Calculations on neutral carbon in an interstitial position (C_i) in tetragonal Ca2SrBa9 (P4/mmm) (24-atom cell, μi = μi(pure element)) with MACE-MPA-0 (machine-learned potential) yield an E_f of 1.36 eV.

With BLYP, we obtain for a neutral tellurium vacancy (V_Te) (next to 3 Cd and 1 Mg) in monoclinic Cd3Mg3S4Te2 (Cm) (36-atom cell, μi = μi(pure element)) (remark: doubtful: it includes the strain energy of another functional's geometry) an E_f of 0.78 eV.

Calculations on a neutral nickel vacancy (V_Ni) in rhombohedral NiBa2Ge (R3m) (28-atom cell, μi = μi(pure element)) with DFT (PBEsol) yield an E_f of 0.72 eV.

Calculations on a neutral B interstitial in TiNbC2 (P4/mmm) (32-atom cell, from the pure elements) with DFT (r2SCAN) yield an E_f of 2.76 eV.

Calculations on a neutral tantalum vacancy (V_Ta) (next to 3 Al, 12 Mn and 1 Ta) in trigonal AlMn8CrTa2 (P3m1) (36-atom cell, μi = μi(pure element)) with r2SCAN+rVV10 (remark: doubtful) yield an E_f of 3.25 eV.

With AM05, we obtain for a neutral silver vacancy (V_Ag) in rhombohedral CuAg2Mg4 (R-3m) (28-atom cell, μi = μi(pure element)) (remark: doubtful: it includes the strain energy of another functional's geometry) an E_f of 0.84 eV.

With hybrid DFT (HSE06), we obtain for a neutral Ga-on-Ir antisite in Ti3Ir2CuGaAl2 (Amm2) (27-atom cell, from the pure elements) (remark: doubtful: it includes the strain energy of another functional's geometry) an E_f of 1.96 eV.

Calculations on a neutral nitrogen vacancy (V_N) (site 1 of 2) in monoclinic B5N2PAs2 (Cm) (30-atom cell, μi = μi(pure element)) with DFT (r2SCAN) yield an E_f of 4.03 eV.

With DFT (PBEsol), we obtain for a neutral bismuth vacancy (V_Bi) (site 2 of 3) in monoclinic Bi2Sc3Se (C2/m) (36-atom cell, μi = μi(pure element)) an E_f of 2.45 eV.

Calculations on a neutral chromium vacancy (V_Cr) in tetragonal CrTi2Zr2N5 (I4/mmm) (50-atom cell, μi = μi(pure element)) with DFT (PBEsol) yield an E_f of -0.24 eV.

With r2SCAN+SOC, we obtain for a neutral copper vacancy (V_Cu) (site 1 of 2) in monoclinic Al2CuY (C2/m) (36-atom cell, μi = μi(pure element)) (remark: doubtful: it includes the strain energy of another functional's geometry) an E_f of 1.83 eV.

With DFT (r2SCAN), we obtain for neutral hydrogen in an interstitial position (H_i) in trigonal BaSbAsO6 (P312) (27-atom cell, μi = μi(pure element)) an E_f of 1.09 eV.

With optPBE-vdW, we obtain for a neutral hydrogen vacancy (V_H) in trigonal CoMgK2H6 (P-3) (30-atom cell, μi = μi(pure element)) (remark: doubtful: it includes the strain energy of another functional's geometry) an E_f of 0.38 eV.

Calculations on neutral antisite lithium on the molybdenum sublattice (Li_Mo) in O3-MoLiO2 (28-atom cell, μi = μi(pure element)) with PET-MAD-S 1.6 (machine-learned potential) yield an E_f of -3.82 eV.

With DFT (PBEsol), we obtain for a neutral Sb-on-Se antisite (next to 3 Cu) in CuSnSbSe3 (P21/m) (24-atom cell, from the pure elements) an E_f of 1.17 eV.

With GAM, we obtain for neutral antisite silicon on the tin sublattice (Si_Sn) in tetragonal ordered Sn0.2Si0.8 (I-4m2) (supercell size: 30 atoms, chemical potential limit: Sn-rich) (remark: doubtful: it includes the strain energy of another functional's geometry) an E_f of -0.71 eV.

With DFT (PBEsol), we obtain for a neutral tellurium vacancy (V_Te) (site 5 of 6) in trigonal Zn5CdTe6 (P3m1) (36-atom cell, μi = μi(pure element)) an E_f of 3.05 eV.

Calculations on neutral carbon in an interstitial position (C_i) in monoclinic Pd3IrNb4Si4 (Pm) (24-atom cell, μi = μi(pure element)) with hybrid DFT (HSE06) (remark: doubtful: it includes the strain energy of another functional's geometry) yield an E_f of 1.95 eV.

With GAM, we obtain for a neutral La vacancy in La3Pd2Ag (R-3c) (24-atom cell, from the pure elements) (remark: doubtful: it includes the strain energy of another functional's geometry) an E_f of 1.48 eV.

Calculations on a neutral chlorine interstitial (Cl_i) in rhombohedral LuNa3Cl6 (R-3) (30-atom cell, μi = μi(pure element)) with optPBE-vdW (remark: doubtful: it includes the strain energy of another functional's geometry) yield an E_f of 0.45 eV.

Calculations on a neutral C interstitial in Ba2Pd6SiP (R-3m) (30-atom cell, from the pure elements) with r2SCAN+SOC (remark: doubtful: it includes the strain energy of another functional's geometry) yield an E_f of 2.04 eV.

Calculations on a neutral hydrogen vacancy (V_H) in cubic CsB3H3 (Fm-3m) (28-atom cell, μi = μi(pure element)) with DFT (r2SCAN) yield an E_f of 2.19 eV.

Calculations on a neutral fluorine vacancy (V_F) (next to 1 La and 1 Mn) in monoclinic MnLaF5 (C2/c) (28-atom cell, μi = μi(pure element)) with DFT (r2SCAN) (remark: not the ground state) yield an E_f of 6.30 eV.

Calculations on neutral antisite zinc on the platinum sublattice (Zn_Pt) in hexagonal ZnPtBa (P6_3/mmc) (36-atom cell, μi = μi(pure element)) with DFT (r2SCAN) yield an E_f of 1.75 eV.